Σ55 (9-52)[11-2] symmetric tilt grain boundary in bcc Nb by RPBE (remark: the same calculation in r2SCAN missed its lab check) => specific grain boundary energy 1.204 J/m²
Ta solute at the (10-13)[1-210] symmetrical tilt grain boundary in hcp Ru, on a Ru site at a distance of 2.6 Å from the grain boundary plane, 1 solute atom per 0.67 nm² of boundary by r2SCAN meta-GGA (remark: this method missed its lab check) => E_seg vs. substitutional solute in bulk Ru (E_seg < 0: segregation favored) 0.06 eV
gas-phase dissociation TeCl(SMe)⁺ → TeCl + SMe⁺ by ωB97M-V//ωB97X-D3(BJ) (remark: not checked against measurements) => energy change on dissociation at 0 K 3.02 eV
Σ31 (651)[-111] symmetric tilt grain boundary in bcc Mo by DFT (PBEsol) (remark: not checked against measurements) => separation energy 4.82 J/m²
gaseous CdI by PBE0-D3(BJ) => molecular dipole moment 3.02 D, energy of the highest-lying occupied molecular orbital -6.23 eV, theoretical HOMO–LUMO gap 2.50 eV, E_ZPE 1.0 kJ mol⁻¹, S°_298 273 J/(mol K), harmonic wavenumber of the strongest infrared band 172 cm⁻¹
atomic S adsorbed on β-Si3N4(0001) with 6.0 NH2 and 6.0 NH per nm², coverage 0.67 per nm², reacted: NSH2 (with NH2 from the surface, on Si) by ωB97M-V//r²SCAN+rVV10 (remark: not checked against measurements; other products may be lower) => reactive adsorption energy from the gas (negative if exothermic) -2.00 eV
pristine β-Ga2O3(010), reaction GaCl3(py)* + 3 H* (on O) → Ga vacancy holding 3 H + GaCl3(py)(g) (py = pyridine) at a top Ga atom (originally bonded to 3 O), 1.37 nm² surface cell by ωB97M-V//r²SCAN+rVV10 (remark: not checked against measurements; a state may be metastable; the surface is metastable, as it has a lower form) => E_des of the etch product 3.10 eV
gas-phase dissociative ionization e⁻ + MoCpF2 → MoCpF + F⁺ + 2 e⁻ by B2GP-PLYP-D3(BJ)//ωB97X-D3(BJ) (remark: not checked against measurements; a ground state's spin is unsure) => E_th (thermochemical, 0 K) 22.06 eV
H_i defect in amorphous Ga-Zn oxide, cation ratio Ga:Zn = 1:5, simulation cell of 150 atoms, sample ID 4 by r²SCAN + transition-state theory (remark: a learned potential made the glass; the activation energy is too high, to judge by measurements) => log10(D [cm²/s]) (q = +1, T = 100 °C) -15.2, log10(D [cm²/s]) (q = +1, T = 200 °C) -12.2, log10(D [cm²/s]) (q = +1, T = 300 °C) -10.3, log10(D [cm²/s]) (q = +1, T = 400 °C) -9.0
star-C4 adsorbed on Al/Ni-terminated NiAl(110), star-C4: three bare carbon atoms around a fourth by rev-vdW-DF2 => sum of net atomic Bader charges over the adsorbate -3.40 e, adsorption-induced work function shift Δφ for a surface area of 0.94 nm² per adsorbate 0.13 eV, maximum harmonic vibrational wavenumber of the adsorbate 1044 cm⁻¹
t-phase ZrO2 (P42/nmc) with 6.25% La (cation-site basis) and 1.56% compensating O vacancies (O-site basis), lattice-matched to the polar phase's (111) plane under -3% biaxial strain, own minimum-energy orientation, cation disorder from a single Zr30La2O63 SQS by r²SCAN+rVV10 (remark: the tetragonal cell is distorted, and is tetragonal only on average) => effective CN of La 7.1, average bond length of La 2.429 Å, effective CN of Zr 6.2, average bond length of Zr 2.130 Å, effective CN of O 3.1, average bond length of O 2.140 Å
RuAl (ruthenium aluminide) (space group Pm-3m, No. 221), (6 -1 1) surface plane, unreconstructed, vicinal to Al-ended (100), third lowest-energy edge termination in PBEsol at midway chemical potentials, whose least coordinated atom is Al with 7 neighbours, with 1 fewer Al atom per period than the crystal and its terraces would have by LDA on rescaled PBEsol geometries (remark: not checked against measurements) => surface energy (chemical potentials midway between the pure elements' limits) 2.07 J/m²
amorphous InGaZnO4 (a-InGaZnO4), O atom (bonded to 1 In, 1 Ga and 2 Zn; 2.68 Å from the defect) at interstitial H (charge +1; as a hydroxyl; nearest metals Ga at 2.3 Å, Zn at 2.6 Å, In at 2.8 Å, In at 2.9 Å and In at 3.0 Å) by r2SCAN meta-GGA (remark: not checked against measurements; a learned potential made the glass; includes a lasting rearrangement of the glass; without the cell's charged background, about 0.2 eV higher per unit of positive charge; with the core hole its sign may differ) => initial-state O 1s binding energy relative to the average for oxygen in the defect-free film -0.39 eV, initial-state O 1s core-level shift (CLS) from the same atom's binding energy in the pristine structure -0.15 eV
a-SiC:H with 42 at.% H (modeled as Si40C44H60), reaction Si-C + HF → Si-F + H-C of one molecule with one Si-C bond, avg. over 3 typical bond sites by r²SCAN on r²SCAN+rVV10 geometries (remark: the same calculation in r2SCAN+rVV10 missed its lab check on reaction energies; the glass is a bond-switching model) => energy change on reaction, starting from the free gas and the gas-free glass (negative when favoured) -0.15 eV
gas-phase reaction ScCl2(hmds) → ScCl2 + hmds, hmds: bis(trimethylsilyl)amido by a collision-limit estimate on r²SCAN-D4//PBE0-D3(BJ) (remark: not checked against measurements) => log10 of an upper bound on the high-pressure rate constant in s⁻¹ at 200 °C -31.6, log10 of an upper bound on the high-pressure rate constant in s⁻¹ at 300 °C -22.4, log10 of an upper bound on the high-pressure rate constant in s⁻¹ at 400 °C -16.0
gaseous CoF2(OH), name: difluoro(hydroxo)cobalt by ωB97X-D3(BJ) => central atom–ligand distance d(Co–F) 1.730 Å, d(Co–O) 1.744 Å, bond angle ∠(F–Co–F) 122 °, narrowest F–Co–O angle 118 °, ∠(F–Co–O)_max 120 °